Simulation summary

InLaSSe (space group Pm, no. 6)
functional: GGA-PBEsol
Hill shear modulus: 34.50 GPa
isotropic Young's modulus in the Voigt–Reuss–Hill (VRH) scheme: 87.26 GPa
Poisson's ratio (Hill): 0.265
longitudinal acoustic velocity (polycrystalline average): 4.177 km s⁻¹
transverse acoustic velocity vT in polycrystalline form: 2.362 km s⁻¹
Debye temperature (elastic): 269.3 K

ordered Ga0.75In0.25As0.25Sb0.5P0.25 (space group Pm, no. 6)
functional: GGA-PBEsol
Hill shear modulus: 33.51 GPa
isotropic Young's modulus in the Voigt–Reuss–Hill (VRH) scheme: 84.39 GPa
Poisson's ratio (Hill): 0.259
empirically estimated Vickers hardness: 5.061 GPa
longitudinal acoustic velocity (polycrystalline average): 4.387 km s⁻¹
transverse acoustic velocity vT in polycrystalline form: 2.502 km s⁻¹

InOSc3 (space group Pm-3m, no. 221)
functional: PET-OMAD-S (machine-learned potential)
Hill shear modulus: 60.30 GPa
isotropic Young's modulus in the Voigt–Reuss–Hill (VRH) scheme: 150.7 GPa
elastic stiffness c11: 175.4 GPa
elastic stiffness c12: 62.94 GPa
elastic stiffness c44: 63.18 GPa
Poisson's ratio (Hill): 0.250

O5RbSr2Ta (space group Immm, no. 71)
functional: GGA-PBEsol
Hill shear modulus: 53.74 GPa
isotropic Young's modulus in the Voigt–Reuss–Hill (VRH) scheme: 137.8 GPa
Poisson's ratio (Hill): 0.281
longitudinal acoustic velocity (polycrystalline average): 5.406 km s⁻¹
transverse acoustic velocity vT in polycrystalline form: 2.981 km s⁻¹

FrCdI2Cl (space group P4/mmm)
functional: GGA-PBEsol
Hill shear modulus: 12.43 GPa
isotropic Young's modulus in the Voigt–Reuss–Hill (VRH) scheme: 32.27 GPa
highest Gamma-point phonon wavenumber of the calculated cell: 199.6 cm^-1
Poisson's ratio (Hill): 0.298
longitudinal acoustic velocity (polycrystalline average): 2.771 km s⁻¹
transverse acoustic velocity vT in polycrystalline form: 1.485 km s⁻¹

ordered CsNaMg0.5Zn0.5O2 (space group C2, no. 5)
functional: MACE-MPA-0 (machine-learned potential)
Hill shear modulus: 19.85 GPa
isotropic Young's modulus in the Voigt–Reuss–Hill (VRH) scheme: 51.64 GPa
highest Gamma-point phonon wavenumber of the calculated cell: 490.0 cm^-1
mixing enthalpy with respect to C2/c CsNaZnO2 and C2/c CsNaMgO2: -1.225 meV/atom
Poisson's ratio (Hill): 0.301
longitudinal acoustic velocity (polycrystalline average): 3.968 km s⁻¹

Cu7Ge (space group Fm-3m, no. 225)
functional: PET-OMAD-S (machine-learned potential)
Hill shear modulus: 43.44 GPa
isotropic Young's modulus in the Voigt–Reuss–Hill (VRH) scheme: 118.1 GPa
elastic stiffness c11: 167.3 GPa
elastic stiffness c12: 126.1 GPa
elastic stiffness c44: 71.19 GPa
Poisson's ratio (Hill): 0.359

AsBiGaIn (space group P3m1, no. 156)
functional: GGA-PBEsol
Hill shear modulus: 22.41 GPa
isotropic Young's modulus in the Voigt–Reuss–Hill (VRH) scheme: 58.15 GPa
elastic stiffness c11: 80.08 GPa
elastic stiffness c12: 37.00 GPa
elastic stiffness c13: 24.47 GPa
elastic stiffness c33: 99.07 GPa

VMnF6 (space group R-3)
functional: PET-OMat-S (machine-learned potential)
remark: not the ground state
Hill shear modulus: 10.70 GPa
isotropic Young's modulus in the Voigt–Reuss–Hill (VRH) scheme: 24.59 GPa
elastic stiffness c11: 27.71 GPa
elastic stiffness c12: -10.42 GPa
elastic stiffness c13: 13.12 GPa
elastic stiffness c33: 50.79 GPa

GeSi5Sn6 (space group Cm, no. 8)
functional: GFN1-xTB (tight binding)
Hill shear modulus: 20.36 GPa
isotropic Young's modulus in the Voigt–Reuss–Hill (VRH) scheme: 54.95 GPa
highest Gamma-point phonon wavenumber of the calculated cell: 508.7 cm^-1
mixing enthalpy with respect to Imm2 SnGe and Imm2 SnSi: -45.21 meV/atom
Poisson's ratio (Hill): 0.349
empirically estimated Vickers hardness: 3.075 GPa

BiSSbTe2 (space group Cm, no. 8)
functional: PET-OMAD-S+D3(BJ) (machine-learned potential)
Hill shear modulus: 21.37 GPa
isotropic Young's modulus in the Voigt–Reuss–Hill (VRH) scheme: 55.70 GPa
Poisson's ratio (Hill): 0.303

ordered La3P2Te0.5Se0.5 (space group C2/m, no. 12)
functional: PET-OMat-S (machine-learned potential)
Hill shear modulus: 37.28 GPa
isotropic Young's modulus in the Voigt–Reuss–Hill (VRH) scheme: 94.36 GPa
highest Gamma-point phonon wavenumber of the calculated cell: 251.9 cm^-1
mixing enthalpy with respect to Immm La3P2Te and Immm La3P2Se: 1.836 meV/atom
Poisson's ratio (Hill): 0.266
longitudinal acoustic velocity (polycrystalline average): 4.567 km s⁻¹